When LiLa$_2$O$_2$(AsO$_4$) in P2/c is calculated with r2SCAN, from the elastic constants, the longitudinal sound speed of a polycrystal is 5.44 km/s, the shear sound speed of a polycrystal is 2.75 km/s and the Debye temperature from the elastic constants is 370 K. We ran r2SCAN, from the elastic constants on AlSiCN in P3m1 and found that its longitudinal sound speed of a polycrystal is 11.47 km/s, its shear sound speed of a polycrystal is 6.97 km/s and its Debye temperature from the elastic constants is 1047 K. When ZnBe$_3$Te$_4$ in P-43m is calculated with r2SCAN, from the elastic constants, the longitudinal sound speed of a polycrystal is 4.51 km/s, the shear sound speed of a polycrystal is 2.65 km/s and the Debye temperature from the elastic constants is 301 K. In the lab, BeO (P63mc) shows a Debye temperature of 1173 K (approximate). In the lab, BeO (wurtzite, P63mc) shows a longitudinal speed of sound of 12.391 km/s (298 K, Hill average from single-crystal constants, ultrasonic pulse) and a transverse speed of sound of 7.279 km/s (298 K, Hill average of single-crystal elastic constants, ultrasonic pulse). When zincblende BeO is calculated with r2SCAN, from the elastic constants, the longitudinal sound speed of a polycrystal is 12.03 km/s, the shear sound speed of a polycrystal is 7.35 km/s and the Debye temperature from the elastic constants is 1254 K.